Calculated properties

Crystal, Space group, System, Theory, Remark, Defect formation energy [eV]
CaPd2Sn, "Pmmn, No. 59", "neutral vacant Pd site (Va_Pd), 32-atom supercell, referenced to the pure elements", PET-OMat-S (machine-learned potential), -, 0.99
CaAgBi, "Cmc2_1, No. 36", "neutral vacant Ca site (Va_Ca), 24-atom supercell, referenced to the pure elements", BLYP, doubtful: it includes the strain energy of another functional's geometry, 1.75
WMoGe2Si2, "P4/mmm, No. 123", "neutral Si on the Mo site (Si_Mo), 24-atom supercell, referenced to the pure elements", r²SCAN+SOC, -, 5.18
La3Y2LuO9, P3m1, "neutral La vacancy (site 2 of 3), 30-atom cell, from the pure elements", PBEsol, -, 11.34